{"formula": "V_O–N complex near the a-SiO2/a-InGaZnO4 interface", "case": "2.2 Å into the amorphous InGaZnO4 from interface 1", "xc": "TASK", "remark": "one site in one model; a metastable level in HSE06; the glass itself may hold the carrier; a nearby site is lower; a lower state of another sort isn't counted; includes a wider rearrangement of the stack; the same calculation in HSE06 missed its lab check", "(+3/+2) charge transition level above the a-InGaZnO4 VBM [eV]": 0.75}
{"formula": "an O vacancy with added S near the interface of amorphous Al2O3 on amorphous InGaZnO4", "case": "5.1 Å into the amorphous Al2O3 from interface 1", "xc": "TASK", "remark": "one site in one model; a metastable level in HSE06; includes a wider rearrangement of the stack; the same calculation in HSE06 missed its lab check", "(+4/+3) charge transition level above the a-InGaZnO4 VBM [eV]": 1.46}